Q: What does r2SCAN give for Ag2CuF4 (C2/m)?
A: The hole mass (along b) is 1.0 m_e and the hole mass (along c) is 6.0 m_e.

Task: estimate the r²SCAN+rVV10 result for CrH16C8O2Br2 (P-1).
Answer: hole mass (along a) 2.7 m_e

Task: estimate the r²SCAN+rVV10 result for PaIn2TlBr8 (P2/m).
Answer: hole mass (at 4° from c) 0.94 m_e, hole mass (along b) 1.8 m_e and hole mass (at 4° from the normal to the bc plane) 2.2 m_e

Task: estimate the r²SCAN+rVV10 result for Tl3GeF7 (Cm).
Answer: hole mass (along c) 0.82 m_e, hole mass (along b) 1.7 m_e and hole mass (normal to the bc plane) 17 m_e